Calculated properties

MoN4Sc3(10-1) [#13] was studied in r2SCAN+rVV10, where its surface energy γ equals 1.7 J/m².
CaPd4Si2(211) [#136] (slab: large) was studied in the study of adsorption in BEEF-vdW (on RPBE's structures), where its BEEF-vdW ensemble spread of the O* binding energy equals 0.30 eV.
Ag4CdS7Si2 [#9] was studied in HSE06 hybrid DFT, where its calculated E_g^dir equals 2.69 eV and its calculated band gap with SOC equals 2.37 eV.
Within r2SCAN meta-GGA, Ca3ReO6 [P21/c] is found to have a ΔE_f of -2.8 eV atom⁻¹.
CuP3Si2 [#9] was studied in r2SCAN meta-GGA, where its magnetic moment equals 0.0 μB/atom.
Within r2SCAN meta-GGA, Ga2O5Zn2 [#160] is found to have a flatness of the equilibrium crystal shape of 1 and a mean specific surface energy of the Wulff polyhedron of 1.22 J/m².
Within r2SCAN meta-GGA, MoSi2-type PdTi2 is found to have a bulk modulus of 152 GPa.
Within r2SCAN+D4, SiTeS [P21/c] is found to have a modulus of rigidity (G) of 6 GPa and a Young modulus of 16 GPa.